At the r2SCAN level, hexagonal La3Pt2In3 (space group P-62m, hexagonal) shows a hyperbolic bandwidth of 0.00 eV and a mean imaginary part of the interband dielectric function from 800 to 2500 nm of 43.
According to r2SCAN, orthorhombic Ca3Rh2Zn3 (space group Cmcm, orthorhombic) has a hyperbolic bandwidth of 0.00 eV and a mean imaginary part of the interband dielectric function from 800 to 2500 nm of 37.
According to r2SCAN, orthorhombic Ba2Ni3Ge2 (space group Pmma, orthorhombic) has a hyperbolic bandwidth of 0.00 eV and a mean imaginary part of the interband dielectric function from 800 to 2500 nm of 28.
According to r2SCAN, orthorhombic V3Ru (space group Cmcm, orthorhombic) has a hyperbolic bandwidth of 0.00 eV and a mean imaginary part of the interband dielectric function from 800 to 2500 nm of 58.
At the r2SCAN level, MgRh5Zn4 (space group P4/mmm) shows a hyperbolic bandwidth of 0.00 eV and a mean imaginary part of the interband dielectric function from 800 to 2500 nm of 18.
At the r2SCAN level, tetragonal Sc2RhIn8 (space group P4/mmm, tetragonal) shows a hyperbolic bandwidth of 0.00 eV and a mean imaginary part of the interband dielectric function from 800 to 2500 nm of 40.
According to r2SCAN, ZrCu5 (space group P6/mmm) has a hyperbolic bandwidth of 0.00 eV and a mean imaginary part of the interband dielectric function from 800 to 2500 nm of 47.
According to r2SCAN, Ba2Mg3Pt2 (space group C2/m) has a hyperbolic bandwidth of 0.00 eV and a mean imaginary part of the interband dielectric function from 800 to 2500 nm of 35.
According to r2SCAN, hexagonal CaLa5Al3 (space group P63/mcm, hexagonal) has a hyperbolic bandwidth of 0.00 eV and a mean imaginary part of the interband dielectric function from 800 to 2500 nm of 38.
According to r2SCAN, monoclinic Zn6Ga2Al (space group C2/m, monoclinic) has a hyperbolic bandwidth of 0.00 eV and a mean imaginary part of the interband dielectric function from 800 to 2500 nm of 73.
According to r2SCAN, orthorhombic MgHf (space group Pmmn, orthorhombic) has a hyperbolic bandwidth of 0.00 eV and a mean imaginary part of the interband dielectric function from 800 to 2500 nm of 48.
At the r2SCAN level, La2PdAg3Sn4 (space group P-4m2) shows a hyperbolic bandwidth of 0.00 eV and a mean imaginary part of the interband dielectric function from 800 to 2500 nm of 29.
At the r2SCAN level, Nb4Pt (space group C2/m) shows a hyperbolic bandwidth of 0.00 eV and a mean imaginary part of the interband dielectric function from 800 to 2500 nm of 72.
According to r2SCAN, orthorhombic YZr2 (space group Cmcm, orthorhombic) has a hyperbolic bandwidth of 0.00 eV and a mean imaginary part of the interband dielectric function from 800 to 2500 nm of 39.
According to r2SCAN, Y2IrPdAl4 (space group Amm2) has a hyperbolic bandwidth of 0.00 eV and a mean imaginary part of the interband dielectric function from 800 to 2500 nm of 28.
At the r2SCAN level, tetragonal BaMgSn6 (space group P4/mmm, tetragonal) shows a hyperbolic bandwidth of 0.64 eV and a mean imaginary part of the interband dielectric function from 800 to 2500 nm of 26.
According to r2SCAN, orthorhombic Mg2Ir2Ge (space group Immm, orthorhombic) has a hyperbolic bandwidth of 0.00 eV and a mean imaginary part of the interband dielectric function from 800 to 2500 nm of 18.
At the r2SCAN level, monoclinic Pt8Al2Ge (space group C2/m, monoclinic) shows a hyperbolic bandwidth of 0.00 eV and a mean imaginary part of the interband dielectric function from 800 to 2500 nm of 46.
At the r2SCAN level, hexagonal AcIr3Ge2 (space group P6/mmm, hexagonal) shows a hyperbolic bandwidth of 0.30 eV and a mean imaginary part of the interband dielectric function from 800 to 2500 nm of 27.
At the r2SCAN level, tetragonal Sr2IrCuN (space group P4/mmm, tetragonal) shows a hyperbolic bandwidth of 0.08 eV and a mean imaginary part of the interband dielectric function from 800 to 2500 nm of 9.4.
At the r2SCAN level, orthorhombic VPtB (space group Cmcm, orthorhombic) shows a hyperbolic bandwidth of 0.00 eV and a mean imaginary part of the interband dielectric function from 800 to 2500 nm of 43.
According to r2SCAN, tetragonal La2Zn7In (space group P-4m2, tetragonal) has a hyperbolic bandwidth of 0.00 eV and a mean imaginary part of the interband dielectric function from 800 to 2500 nm of 32.
According to r2SCAN, tetragonal Ca2IrPt3Ge4 (space group P-4m2, tetragonal) has a hyperbolic bandwidth of 0.00 eV and a mean imaginary part of the interband dielectric function from 800 to 2500 nm of 37.
At the r2SCAN level, tetragonal La2NiPt4Ga3 (space group P-4m2, tetragonal) shows a hyperbolic bandwidth of 0.00 eV and a mean imaginary part of the interband dielectric function from 800 to 2500 nm of 46.
At the r2SCAN level, tetragonal LaAu4Ga4 (space group P42/nmc, tetragonal) shows a hyperbolic bandwidth of 0.00 eV and a mean imaginary part of the interband dielectric function from 800 to 2500 nm of 47.
According to r2SCAN, CaPd2Sn (space group P63/mmc) has a hyperbolic bandwidth of 0.00 eV and a mean imaginary part of the interband dielectric function from 800 to 2500 nm of 9.1.
According to r2SCAN, tetragonal Ba2Ag4Sn3Sb (space group P-4m2, tetragonal) has a hyperbolic bandwidth of 0.00 eV and a mean imaginary part of the interband dielectric function from 800 to 2500 nm of 31.
According to r2SCAN+rVV10, tetragonal Ba2Pd4BiSb3 (space group P-4m2, tetragonal) has a hyperbolic bandwidth of 0.00 eV and a mean imaginary part of the interband dielectric function from 800 to 2500 nm of 31.
According to r2SCAN, hexagonal GdRh3B2 (space group P6/mmm, hexagonal) has a hyperbolic bandwidth of 0.00 eV and a mean imaginary part of the interband dielectric function from 800 to 2500 nm of 28.
According to r2SCAN, orthorhombic Y4PtAg3 (space group Pmm2, orthorhombic) has a hyperbolic bandwidth of 0.00 eV and a mean imaginary part of the interband dielectric function from 800 to 2500 nm of 40.
At the r2SCAN+rVV10 level, PtGeTe4 (space group C2/m) shows a hyperbolic bandwidth of 0.00 eV and a mean imaginary part of the interband dielectric function from 800 to 2500 nm of 50.
According to r2SCAN, MoRu3 (space group P-6m2) has a hyperbolic bandwidth of 0.00 eV and a mean imaginary part of the interband dielectric function from 800 to 2500 nm of 61.